{"compound": "orthorhombic Ge1 H6 Zn1", "space_group": "Imma, orthorhombic", "method": "PET-OMat-S (machine-learned potential)", "lowest optical phonon at the zone centre (negative if imaginary) [cm⁻¹]": -331.4}
{"compound": "Pt3Se2Te4", "space_group": "C2/m", "system": "C2/m order with 44% unlike pairs", "method": "PBE+D3(BJ)", "energy of formation [eV/atom]": -0.38}
{"compound": "HfO2", "space_group": "P42/nmc", "method": "PBEsol", "energy relative to the Pca21 structure [meV/atom]": 25.08}
{"compound": "TaSi3C4", "space_group": "P3m1", "method": "PET-OMAD-S (machine-learned potential)", "remark": "without LO-TO splitting", "top optical phonon [cm-1]": 865}
{"compound": "orthorhombic ordered Hf₀.₂₅Ti₀.₅Zr₀.₂₅O₂", "space_group": "Pmm2, orthorhombic", "method": "PBEsol", "density [g/cm³]": 5.391, "mean distance to the nearest neighbour [Å]": 1.980, "lattice constant a [Å]": 3.875, "lattice constant b [Å]": 3.889, "lattice constant c [Å]": 10.08, "mean distance from the Zr site to its 6 nearest neighbours [Å]": 2.077}
{"compound": "trigonal F6 In1 Li1 Ni1", "space_group": "P3̄1c, trigonal", "method": "PBE+U", "largest spin moment on one atom [μB]": 1.850}
{"compound": "In6P5As", "space_group": "C222", "method": "PBEsol", "volume [Å³/atom]": 25.8}
{"compound": "IrPtO4", "space_group": "P-3m1", "system": "+1.6% biaxial strain in the (0001) plane, other dimensions held", "method": "PBE+D3(BJ)", "remark": "doubtful", "energy relative to the unstrained cell [meV/atom]": 8.287}
{"compound": "tetragonal ordered Hf₀.₇₅Zr₀.₂₅O₂", "space_group": "P4̄2m, tetragonal", "system": "-2% uniaxial strain along [001]", "method": "PBEsol", "remark": "without LO-TO splitting", "top optical phonon [cm-1]": 709}
{"compound": "monoclinic Al6 As1 P2 Sb3", "space_group": "Cm, monoclinic", "system": "-0.8% uniaxial strain along [001]", "method": "optB88-vdW", "calculated smallest direct gap [eV]": 0.415}
{"compound": "tetragonal Ag3 Rh3 Sb2", "space_group": "P4mm, tetragonal", "method": "r2SCAN", "remark": "doubtful: it includes the strain energy of another functional's geometry", "energy of formation [eV/atom]": -0.04}
{"compound": "tetragonal Na3 Nb1 O8", "space_group": "I4̄2m, tetragonal", "system": "-1% biaxial strain in the (001) plane", "method": "PBE", "energy relative to the unstrained cell [meV/atom]": 1.149, "mean in-plane stress, positive in tension [GPa]": -1.276}
{"compound": "rhombohedral Al1 O4 Sc1 Zn1", "space_group": "R3m, rhombohedral", "system": "-3% biaxial strain in the (0001) plane", "method": "PBEsol", "lattice constant a [Å]": 3.122, "lattice constant c [Å]": 25.91, "density [g/cm³]": 4.587, "mean distance to the nearest neighbour [Å]": 1.912, "shortest distance from O to its first shell of neighbours [Å]": 1.802, "longest distance from O to its first shell of neighbours [Å]": 2.101}
{"compound": "hexagonal C1 Mo1 N2 Nb2", "space_group": "P6̄m2, hexagonal", "method": "LDA", "energy of formation [eV/atom]": -1.08}
{"compound": "L10 iron palladium", "system": "at 2.5 GPa", "method": "MEAM (force field)", "remark": "without LO-TO splitting", "top optical phonon [cm-1]": 172}
{"compound": "Co3PdB2", "space_group": "Fmm2", "system": "+1.5% uniaxial strain along [001]", "method": "PBEsol", "net moment [μB/atom]": 0.46}